Simulation summary

hexagonal boron nitride, Mg substituting for B neighboring O substituting for N, at the measured lattice, charge +1, spin 1/2, about Cs symmetry, nucleus: Mg with 1 O at 1.95 Å and 3 N at 1.95 to 2.12 Å, part of the defect, 1.95 Å from the atom with the most spin
functional: HSE06
remark: the isotropic part lacks core polarization
²⁵Mg A-tensor eigenvalue closest to zero: 9.13 MHz
²⁵Mg HFC principal component A_ii (middle in magnitude): 10.9 MHz
²⁵Mg principal hyperfine coupling constant of largest magnitude: 11.3 MHz

4H-carborundum, Mg substituting for Si neighboring P substituting for C, 4H polytype, charge +2, spin 3/2, on the quasi-cubic site of C and the quasi-cubic site of Si, about C3v symmetry, nucleus: Mg with 4 C at 2.09 to 2.36 Å and 1 P at 2.39 Å, part of the defect, 2.09 Å from the atom with the most spin
functional: HSE06
remark: the isotropic part lacks core polarization
²⁵Mg A-tensor eigenvalue closest to zero: -2.40 MHz
²⁵Mg HFC principal component A_ii (middle in magnitude): -6.00 MHz
²⁵Mg principal hyperfine coupling constant of largest magnitude: -6.00 MHz

magnesium monoxide, Li substituting for Mg neighboring N substituting for O, charge +3, spin 1/2, about Cs symmetry, nucleus: Mg with 5 O at 1.95 to 2.14 Å and 1 N at 2.34 Å, 2.34 Å from the atom with the most spin, mean of 2 alike
functional: HSE06
remark: the isotropic part lacks core polarization
²⁵Mg A-tensor eigenvalue closest to zero: 1.40 MHz
²⁵Mg HFC principal component A_ii (middle in magnitude): 1.65 MHz
²⁵Mg principal hyperfine coupling constant of largest magnitude: 2.05 MHz

beta-Si3N4 [P63/m], B on Si's site next to Mg on Si's site, charge 0, spin 1/2, about C1 symmetry, nucleus: Mg with 4 N at 1.90 to 2.06 Å, part of the defect, 2.06 Å from the atom with the most spin
functional: HSE06
remark: the isotropic part lacks core polarization
²⁵Mg A-tensor eigenvalue closest to zero: 0.95 MHz
²⁵Mg HFC principal component A_ii (middle in magnitude): 2.69 MHz
²⁵Mg principal hyperfine coupling constant of largest magnitude: 2.80 MHz

cubic diamond (carbon), Mg at a substitutional site neighboring a monovacancy, charge -2, spin 1, about D3d symmetry, nucleus: Mg with 6 C at 2.06 to 2.07 Å, part of the defect, 2.06 Å from the atom with the most spin
functional: HSE06
remark: the isotropic part lacks core polarization
²⁵Mg A-tensor eigenvalue closest to zero: 10.4 MHz
²⁵Mg HFC principal component A_ii (middle in magnitude): 11.1 MHz
²⁵Mg principal hyperfine coupling constant of largest magnitude: 11.1 MHz